Computed values

Compound  Symmetry  System  Functional  Remark  Electron affinity χ [eV]  measured
AuCuCs2Br6(100) surface  I4/mmm  7.5-Å-thick slab  r2SCAN  -  5.12  -
cotunnite (PbCl2)  -  (110) facet, 7.2-Å-thick slab  LDA  -  3.58  -
LaSbO4(001) surface  C2/c  6.1-Å-thick slab  optB88-vdW  -  3.58  -
AlGaBaTe4(100) surface  P4/nbm  16.8-Å-thick slab  HSE06  -  3.88  -
AgYSe2(11-20) surface  P-3m1  8.0-Å-thick slab  LDA  -  4.10  -
Ga3Al2N2As3  R3m  (11-20) surface, 3.7 Å film  HSE06  -  3.07  -
Ga2Ag2SSe3(100) surface  C2  10.9-Å-thick slab  rev-vdW-DF2  -  4.77  -
B5P2AsSb2(100) surface  C2  7.7-Å-thick slab  SG4  -  4.44  -
Mg3BN3(110) surface  P4/mmm  4.4-Å-thick slab  HSE12s  -  2.80  -
Na2KP(110) surface  Fm-3m  5.1-Å-thick slab  HSE06  -  1.84  -
Rb2CaSn2Se4  C2/m  (100) surface, 7.7 Å film  LDA  -  3.40  -
Pb3S2I2(110) surface  C2/m  12.3-Å-thick slab  PBEsol  -  3.71  -
MnCa2O4(010) surface  Pbam  13.9-Å-thick slab  r2SCAN  -  2.88  -
PdSeO3  C2/m  atomically thin sheet, 2-layer  rVV10  -  4.58  -
BiRbF6(11-20) surface  R-3  3.9-Å-thick slab  PBEsol  -  6.06  -
KNa2Sb  Fm-3m  (110) surface, 13.6 Å film  rev-vdW-DF2  -  3.08  KNa2Sb (cubic, Fm-3m): electron affinity = 1 eV (p-type photocathode)
RhSr3N3(0001) surface  P6_3/m  5.3-Å-thick slab  HSE06  doubtful  2.43  -
Cd4BeSSe4(11-20) surface  R3m  6.2-Å-thick slab  PBEsol  -  4.05  -
IrAlF6  R-3  (10-10) surface, 7.1 Å film  r2SCAN+rVV10  -  6.47  -
HfTeH2(11-20) surface  R3m  7.1-Å-thick slab  LAK  -  3.79  -
NiFeHfSi2(100) surface  I-4m2  3.7-Å-thick slab  HISS  doubtful  3.97  -
Sn2HfS4Se2  C2/m  atomically thin sheet, layer number N = 1  r2SCAN+D3(BJ)  -  5.50  -
Al2PAs(11-20) surface  P-6m2  9.1-Å-thick slab  PBEsol+D3(BJ)  -  4.21  -
NbRhSe2Te2  Pm  atomically thin sheet, layer number N = 1  LDA  doubtful  5.04  -